First-principles data

KNa3O2 in Imma by r2SCAN+D3(BJ) (remark: doubtful: it includes the strain energy of another functional's geometry) -> ΔHf -1.3 eV per atom